{"compound": "monoclinic Ba3As14", "space_group": "P2_1/c, #14", "system": "Sn_As defect, site 4e at 0.34 0.72 0.72", "method": "r²SCAN+rVV10 with HSE06 band edges", "remark": "further charges may be stable", "no. of unpaired electrons for defect charge 0": 1, "no. of unpaired electrons for defect charge -1": 0.00}
{"compound": "orthorhombic Mo4O11", "space_group": "Pnma, #62", "method": "r2SCAN meta-GGA", "nearest-neighbour Mo–O distance [Å]": 1.75}